First-principles data

With r2SCAN+rVV10, we obtain for 6-layer MoS2 in the AbA–BcB–CaC–AbA–CaC–AbA stacking order (bottom to top) (sites lettered from the bottom, anions in capitals) (remark: not checked against measurements) a layer-projected weight of the valence band maximum (VBM) on layer 6 from the bottom of 5 %, an E_C(K) − E_vac,top of -4.550 eV, a proportion of the conduction-band-edge state localised in layer 1 from the bottom of 100 %, a proportion of the conduction-band-edge state localised in layer 2 from the bottom of 0.00 %, a proportion of the conduction-band-edge state localised in layer 3 from the bottom of 0.00 % and a proportion of the conduction-band-edge state localised in layer 4 from the bottom of 0.00 %.